DFT results

a lone Pd atom on otherwise adsorbate-free θ-TaN(0001) with Ta as the outermost layer was studied in RPBE (remark: the same calculation in r2SCAN+rVV10 missed its lab check on metal adatoms), where its adatom adsorption energy E_ads (gas-phase atom as zero, negative if bound) equals -4.337 eV.
Within RPBE, a single Ir adatom on a monolayer of Ir adopting the in-plane lattice of Ru(0001) (remark: the same calculation in r2SCAN+rVV10 missed its lab check on metal adatoms; the added element's arrangement is assumed) is found to have an adatom adsorption energy E_ads (gas-phase atom as zero, negative if bound) of -4.725 eV.
an isolated Mo adatom on Cu(111) with 25% In in the top layer was studied in r2SCAN+rVV10 (remark: this method missed its lab check on metal adatoms; functionals disagree on its spin; the added element's arrangement is assumed), where its adatom adsorption energy E_ads (gas-phase atom as zero, negative if bound) equals -2.852 eV.
a lone Al adatom on Ti-terminated TiN(111) with nothing else adsorbed was studied in RPBE (remark: the same calculation in r2SCAN+rVV10 missed its lab check on metal adatoms; the program warned about an electronic state; the slab's magnetism may be an artefact), where its adatom adsorption energy E_ads (gas-phase atom as zero, negative if bound) equals -3.227 eV.